{"compound": "Zn3Ti2Ge3", "space_group": "C2/m", "method": "PET-OMat-S (machine-learned potential)", "K0 [GPa]": 92}
{"compound": "NbWTe4", "space_group": "Pmn21", "system": "nanosheet, number of layers: 1", "method": "PBE+D3(BJ)", "mean nearest-neighbour distance [Å]": 2.770, "geometric thickness (center to center of the outermost atoms) [Å]": 4.286, "a-axis length [Å]": 3.309, "lattice parameter b [Å]": 6.483}
{"compound": "Pb6S3SeTe2", "space_group": "P2/m", "method": "PBE", "theoretical lowest direct band-gap energy E_dir [eV]": 0.274}
{"compound": "ordered Sn0.5Ge0.5O2(100) surface", "space_group": "Cmmm", "system": "12.9 Å thick layer", "method": "PBE", "electron affinity [eV]": 7.17}
{"compound": "ordered Ga0.8Al0.2P(100) surface", "space_group": "Imm2", "system": "3.9 Å thick layer", "method": "HSE06@PBE", "theoretical band gap [eV]": 2.71}
{"compound": "rutile-type CaBr2(001) surface", "system": "6.6 Å thick layer", "method": "r2SCAN", "E_vac − E_VBM [eV]": 6.48}
{"compound": "ordered Mg0.8Zn0.2S(100) surface", "space_group": "C2/m", "system": "15.9 Å thick layer", "method": "vdW-DF-cx", "electron affinity [eV]": 3.57}
{"compound": "MnVO4(100) surface", "space_group": "Pmn21", "system": "8.6 Å thick layer", "method": "PBE", "electron affinity [eV]": 5.46}
{"compound": "ordered Ge0.5Si0.5O2", "space_group": "C2", "system": "Al substitutional on Si, doped with 12.5% aluminum", "method": "r2SCAN", "theoretical largest spacing between adjacent energy levels near the Fermi level [eV]": 4.429, "theoretical gap between the highest occupied and lowest unoccupied levels [eV]": 0.107}
{"compound": "ZrV2CN2(11-20) surface", "space_group": "P3m1", "system": "9.1 Å thick layer", "method": "PBE", "remark": "doubtful: it includes the strain energy of another functional's geometry", "surface formation energy [J/m^2]": 1.97}
{"compound": "Ga2Al2AsP3", "space_group": "Pm", "method": "PBEsol", "mean interatomic distance between arsenic and its 4 nearest neighbouring atoms [Å]": 2.434, "mean interatomic distance between phosphorus and its 4 nearest neighbouring atoms [Å]": 2.369}
{"compound": "LuTlAsCl", "space_group": "R3m", "system": "nanosheet, number of layers: 1", "method": "PBE+D3(BJ)", "remark": "doubtful", "E_vac − E_VBM [eV]": 4.99}